First-principles data

Calculations on Be2Si2P3Sb (C2) with PBEsol yield a bulk modulus of 87 GPa. Calculations on RuCu (No. 38) with PBEsol yield a bulk modulus of 247 GPa. With PET-OMAD-S (machine-learned potential), we obtain for BaTiN₂ (No. 129) a bulk modulus of 107 GPa. With PBEsol, we obtain for ZrTa₂NbB₄ (No. 25) a bulk modulus of 261 GPa. Calculations on Al3As2Sb (I-4m2) with HSE06 yield a bulk modulus of 67 GPa. With PBEsol, we obtain for Sc₄AlN₅ (No. 87) a bulk modulus of 218 GPa. With PET-MAD-S 1.6 (machine-learned potential), we obtain for InGeSb (No. 186) a bulk modulus of 31 GPa. Calculations on LaPdGa₂Si (No. 44) with PBEsol yield a bulk modulus of 106 GPa. Calculations on InGa3PSb3 (Amm2) with PET-MAD-S 1.6 (machine-learned potential) yield a bulk modulus of 49 GPa. Calculations on MgGa₂PbN₄ (No. 25) with PET-MAD-S 1.6 (machine-learned potential) yield a bulk modulus of 141 GPa. With PBEsol, we obtain for Cd₂ScBiO₆ (No. 146) a bulk modulus of 148 GPa. Calculations on MgCd₂Hg₂Se₅ (No. 44) with PET-OMAD-S (machine-learned potential) yield a bulk modulus of 49 GPa. With r2SCAN, we obtain for Pt4Al7Sn (P-43m) a bulk modulus of 141 GPa. With PET-OMAD-S (machine-learned potential), we obtain for Ga₂SbSe₄ (No. 87) a bulk modulus of 23 GPa. Calculations on LuMn₂Sb₂ (No. 164) with PBEsol yield a bulk modulus of 67 GPa. Calculations on MgAl2GeN4 (I-42m) with PET-OMAD-S (machine-learned potential) yield a bulk modulus of 175 GPa. Calculations on AgIn₂AsTe₂ (No. 119) with PET-MAD-S 1.6 (machine-learned potential) yield a bulk modulus of 46 GPa. Calculations on Hf₂ZrTi₃N₆ (No. 12) with PBEsol (remark: doubtful: it relaxed to a cell whose proportions differ from the given one's by over 8%) yield a bulk modulus of 279 GPa. With PBEsol, we obtain for Hf₄Mo (No. 166) a bulk modulus of 129 GPa. With HSE06, we obtain for MoPt₃Al₂ (No. 123) a bulk modulus of 239 GPa. With MACE-MPA-0+D3(BJ) (machine-learned potential), we obtain for Sr₂LaNbO₆ (No. 12) a bulk modulus of 125 GPa. Calculations on CsNaAuBi (No. 40) with PBEsol yield a bulk modulus of 13 GPa. Calculations on FeCoNi₂ (No. 123) with HSE06 yield a bulk modulus of 164 GPa. Calculations on SrBi2ZrO6 (R-3) with PBEsol yield a bulk modulus of 76 GPa.